Calculated properties

Formula & Space group & Case & Functional & Remark & Result \\
\hline
hydroxylated α-Al2O3(0001), with 15.3 bridging OH per nm² & - & band of the Hf-O stretch of O bonded to C and Hf (one mode per cell) at the reacting site after the step O-H* + Hf(MeCp)2Me(OMe) → O-Hf(MeCp)2(OMe)* + CH4, 1.4 nm² cell & r2SCAN+rVV10 & not checked against measurements; the product may have lower forms; less sure, as it couples to atoms that were held & IR intensity per cell with the field normal to the surface 0.0 km/mol \\
gas-phase protolysis Ir(acac)(cod) + CH3OH → Ir(CH3O)(cod) + Hacac & - & Hacac: acetylacetone (enol), acac: acetylacetonate, cod: 1,5-cyclooctadiene & collision-limit rate theory on r2SCAN-D4//ωB97X-D3(BJ) & the same calculation in ωB97M-V missed its lab check on rates; no saddle was found, and the real rate may be far lower & log10 of an upper limit on the rate constant (cm³ molecule⁻¹ s⁻¹) at 100 °C in the high-pressure limit -27.7; log10 of an upper limit on the rate constant (cm³ molecule⁻¹ s⁻¹) at 200 °C in the high-pressure limit -23.4; log10 of an upper limit on the rate constant (cm³ molecule⁻¹ s⁻¹) at 300 °C in the high-pressure limit -20.6; log10 of an upper limit on the rate constant (cm³ molecule⁻¹ s⁻¹) at 400 °C in the high-pressure limit -18.6 \\
polar orthorhombic (Pca21) ZrO2 with Yb on 12.5% of the cation sites and compensating vacancies on 3.12% of the O sites & - & stress-free, one quasi-random Zr28Yb4O62 cell & HSE & the polar phase is strongly distorted; linear only in small fields & one third of the trace of the static dielectric tensor at fixed strain 28.6; static dielectric tensor component ε$_{11}$ at fixed strain, with 1 along the long axis a 22.1; ε$_{22}$^S (static) 26.8; polar-axis (c) static dielectric constant, strain-clamped 36.9 \\
amorphous InGaZnO_x (In/Ga/Zn molar ratio 1/1/4) & - & Zn atom (bonded to 4 O; to 5 O without the defect; 2.12 Å from the defect) at an O vacancy (charge 0; the missing O was bonded to 4 Zn; nearest metals Zn at 1.7 Å, Zn at 1.8 Å, Zn at 2.0 Å, Zn at 2.1 Å and Zn at 2.8 Å) & r²SCAN & such values missed their lab check; a learned potential made the glass & ⁶⁷Zn C_Q 15.1 MHz; quadrupolar asymmetry 0.76 \\
CH$_{2}$CHC(O)CHCCC + O → CH$_{2}$CC(O)CHCCC + OH reaction with all species adsorbed on Ir(211) & - & - & harmonic transition-state theory on rev-vdW-DF2 & this method missed its lab check on barriers; the barrier may be far too high, as the path may not begin at the reactant's lowest pose & 200 °C forward rate constant per site at unit coverages, log10(k/s⁻¹) -8.3; 300 °C forward rate constant per site at unit coverages, log10(k/s⁻¹) -4.3; 400 °C forward rate constant per site at unit coverages, log10(k/s⁻¹) -1.6; log10 of the reverse rate coefficient in s⁻¹ per surface site at 300 °C, for unit coverages of the reacting species -2.1 \\
gaseous SiH2(OMe) & - & name: dihydrido(methoxo)silicon & CCSD(T)//ωB97X-D3(BJ) & not checked against measurements & vertical ionization potential 8.03 eV; adiabatic IE 6.98 eV; vertical electron affinity EA_v 0.58 eV; adiabatic electron affinity E$_{ea}$ 1.31 eV; vertical detachment energy of the anion 2.00 eV \\
otherwise H-covered Si(001)-2×1 with rebonded SB steps & - & reaction SiHCl3(g) → SiCl3* + H* (dissociative adsorption) at two neighbouring rebonded atoms at a step's foot (bare Si and bare Si), 4.73 nm² cell & r2SCAN+rVV10 & - & TS distance between the two Si atoms that become bonded 3.07 Å; R(H-Si) in the transition-state geometry, new bond 2.23 Å; TS bond length of the Si–H bond that is cleaved 1.51 Å; lower bound on the size of the imaginary frequency along the reaction coordinate at the TS 150 1/cm \\
the gas-phase reaction Cr(acac)3 + NH3 → Cr(NH2)(acac)2 + Hacac & - & acac: acetylacetonato & r2SCAN-D4//PBE0-D3(BJ) & not checked against measurements; the saddle lies below the separated products; the barrier from the reactants' complex may be much higher & one-step barrier height in enthalpy at 298 K with respect to the free reactants 134.5 kJ mol⁻¹ \\
α-quartz SiO$_{2}$ & No. 154 & defect pair of hydrogen at an interstitial site and a substitutional carbon impurity at the silicon site, charge -1, C1 symmetry, local vibrational mode: the highest of 6, mainly a stretch of C-H & r²SCAN & the neighbours' giving way would lower it by roughly 2% & 1D anharmonic fundamental frequency along this mode 2844 1/cm; first-overtone band position including anharmonicity 5521 1/cm; anharmonic fundamental frequency with H replaced by D 2147 1/cm; anharmonic isotopic frequency ratio ν_H/ν$_{D}$ 1.325; (ν$_{anh}$ − ν$_{harm}$)/ν$_{harm}$ -5.4 % \\
the aqueous cleavage of the Ge-H bond of GeH2(SiH3)-H (a cluster model of SiGe) by OH⁻ & - & 3 further explicit waters, etchant at 1 mol/L, direct path with no adduct & PBE0-D3(BJ)/SMD//B3LYP-D4 & this method missed its lab check; no saddle was found, so a constrained structure stands in for it & G(TS1) − G(separated reactants) for Ge-O formation and Ge-H cleavage at 25 °C 121.8 kJ mol⁻¹ \\
the reaction Mo(NH)Cl3* → MoCl3* + NH* on Mo/N-terminated β-Mo2N(001) & - & - & RPBE//rev-vdW-DF2 & this method puts whole depositions too far uphill; the program warned about an electronic state & reaction energy relative to isolated adsorbed species, without coadsorbate interactions 0.49 eV \\
clean InP(110) slab & - & reaction H2S(g) → SH* + H* (dissociative adsorption; SH goes to the In atom and H to the P atom) at two bonded surface atoms (bare In and bare P), 1.47 nm² cell & transition-state theory on r2SCAN+rVV10 & this method missed its lab check on barriers & log10 of the pseudo-first-order rate constant (s⁻¹) for reaction of a free site with the gas at 1 Torr and 400 °C 2.8; log10 of the pseudo-first-order rate constant (s⁻¹) for reaction of a free site with the gas at 1 Torr and 550 °C 2.8; log10 of the pseudo-first-order rate constant (s⁻¹) for reaction of a free site with the gas at 1 Torr and 700 °C 2.9; log10 of the first-order rate constant in s⁻¹ for barrier crossing from the adsorbed state at 400 °C 7.1; log10 of the first-order rate constant in s⁻¹ for barrier crossing from the adsorbed state at 550 °C 8.2; log10 of the first-order rate constant in s⁻¹ for barrier crossing from the adsorbed state at 700 °C 9.0 \\
zinc blende GaP & No. 216 & substitutional ruthenium impurity at the gallium site & HSE & - & zero-phonon line for hole capture in charge state -1 1.36 eV; structural relaxation energy after a defect of charge -1 captures a hole 0.28 eV; mean energy of the phonons coupled to hole capture by a centre of charge -1 28 meV; Huang–Rhys factor (lower bound) for hole capture in the -1 charge state 10.1; classical hole capture barrier (q = -1) 1.02 eV; emission peak energy for radiative hole capture in charge state -1 1.07 eV \\
Al_Mo defect 3.0 Å below the Mo(100) surface & - & - & rev-vdW-DF2 & - & perpendicular height of aluminum measured from the outermost atoms of the clean surface -3.06 Å; off-centre displacement of the aluminum atom 0.03 Å; Al–Mo nearest-neighbour distance 2.73 Å; Bader charge on Al 1.04 e; greatest distance moved by a host atom 0.17 Å \\
amorphous InGaO_x (In/Ga = 1/2) & - & O atom (bonded to 1 In and 2 Ga; 3.49 Å from the defect) at an O vacancy (charge 0; the missing O was bonded to 1 In and 3 Ga; nearest metals In at 1.8 Å, Ga at 1.9 Å, Ga at 2.3 Å, Ga at 2.3 Å and Ga at 3.2 Å) & HSE06 on r2SCAN geometries & such values missed their lab check; a learned potential made the glass & ¹⁷O C_Q 5.00 MHz \\
gas-phase dissociative electron attachment e⁻ + Hacnac → acnac + H⁻ & - & parent molecule: 4-methylamino-3-penten-2-one, acnac: the neutral radical of the 4-methylamino-3-penten-2-onato ligand & PBE0-D3(BJ)//ωB97X-D3(BJ) & not checked against measurements & thermochemical reaction threshold ΔE(0 K) 3.42 eV \\
gas-phase dissociation AlH2(nPr)⁻ → AlH(nPr)⁻ + H & - & - & ωB97M-V//ωB97X-D3(BJ) & not checked against measurements & E$_{diss}$ at 0 K 2.73 eV \\
amorphous Rh35Si65 & - & melt-quenched & GGA-PBEsol & a learned potential made the glass & d$_{min}$(Rh–Rh) 2.69 Å; minimum Rh–Si interatomic distance 2.25 Å; d$_{min}$(Si–Si) 2.29 Å \\
w-ZnO:Mg with Mg at 25% of cation sites, filling adjacent (0001) cation layers successively & - & stress-free, Zn36Mg12O48 cell & r²SCAN & not checked against measurements & longitudinal acoustic velocity along c (open circuit) 6.75 km/s \\
wz-Al$_{0.75}$Sc$_{0.25}$N with a cation-site Ga concentration of 8.33% & - & (0001) film at +2% biaxial strain, one quasi-random Al32Sc12Ga4N48 cell, uniform polarization reversal through the layered hexagonal structure & HSE06 on r2SCAN+rVV10 geometries & not checked against measurements & ferroelectric switching barrier 181.6 meV per formula unit \\
a-InGaZnO$_{4}$ cooled at a rate of 3 × 10¹² K/s & - & O atom (bonded to 1 In and 2 Ga; 3.15 Å from the defect) at an O vacancy (charge 0; the missing O was bonded to 1 In and 2 Ga; nearest metals Ga at 1.5 Å, Ga at 1.7 Å, In at 2.4 Å, In at 3.2 Å and Ga at 3.6 Å) & LAK on r2SCAN geometries & such values missed their lab check; a learned potential made the glass & ¹⁷O C_Q 5.84 MHz \\
Al(CH$_{3}$)$_{3}$ adsorbed on the Al/Sc-terminated (111) surface of Al$_{3}$Sc at an acetylacetonate precoverage of 2.5 nm⁻² & - & 2.03 nm² cell, acac: acetylacetonate & rev-vdW-DF2 & the layer rearranges into a higher form than its reference, and a lower one may exist & q$_{ads}$ (Bader) -0.35 e; change in work function due to adsorption -0.06 eV; highest harmonic vibrational frequency of the adsorbate 3011 1/cm \\
bare monoclinic HfO2(-111) & - & etch step CH2F2(g) → CH2F (on 1 Hf and 1 O) + F (on 1 Hf) (CH2F2 breaking its C-F bond), 1.31 nm² cell & r2SCAN+rVV10 & not checked against measurements & intrinsic barrier from the adsorbed state 1.29 eV; apparent activation barrier relative to the separated reactants 0.42 eV; barrier height for the reverse reaction 2.71 eV; overall activation energy, taken as the largest climb from any state to a later one 1.29 eV \\
amorphous InGaZnO_x (In/Ga/Zn molar ratio 1/3/2) & - & In atom (bonded to 6 O; 3.86 Å from the defect) at interstitial H (charge -1; as H on metal; nearest metals In at 1.8 Å, Zn at 2.2 Å, Zn at 2.9 Å, Zn at 2.9 Å and Ga at 3.1 Å) & LAK on r2SCAN geometries & such values missed their lab check, which had only other elements; a learned potential made the glass; usually not the lowest form at this charge; includes a lasting rearrangement of the glass; the sign means little, as η is near 1 & C_Q(¹¹⁵In) -158 MHz \\